## Ag2SnTeSe2 (space group Cmc2_1), holes
r2SCAN + SOC results
remark: The undoped crystal's own electrons and holes change the coefficient by 10 μV/K or more up to 10¹⁸ per cm³ at 300 K, up to 10¹⁹ at 600 K and up to 10²⁰ at 900 K, and the second set's often at heavier doping and lower temperature too. Those values, of which some even have their sign reversed, hang on the gap, and on giving electrons and holes the same relaxation time. r2SCAN usually makes a gap too narrow. HSE06 gives these bands a gap of 0.63 eV
max. power factor/τ (Seebeck magnitude ≥ 100 μV/K, T = 300 K): 5.4 ×10¹⁰ W/(m K² s)

## BaZnPF (space group P4/nmm), holes
r2SCAN + SOC results
remark: The undoped crystal's own electrons and holes change the coefficient by 10 μV/K or more up to 10¹⁸ per cm³ at 600 K and up to 10¹⁹ at 900 K, and the second set's often at heavier doping and lower temperature too. Those values hang on the gap, and on giving electrons and holes the same relaxation time. r2SCAN usually makes a gap too narrow. HSE06 gives these bands a gap of 1.19 eV
maximum PF/τ at 300 K: 18 ×10¹⁰ W/(m K² s)
maximum PF/τ at 600 K: 37 ×10¹⁰ W/(m K² s)
maximum PF/τ at 900 K: 51 ×10¹⁰ W/(m K² s)